{"compound": "CF2 adsorbed on the clean Ru(0001) surface", "system": "molecular adsorption, coverage 0.99 nm⁻²", "method": "r²SCAN+rVV10", "minimum F-Ru distance between adsorbate F and surface Ru [angstrom]": 2.38, "minimum C-Ru distance between adsorbate C and surface Ru [angstrom]": 2.06, "largest change in C-F bond length on adsorption [angstrom]": 0.127}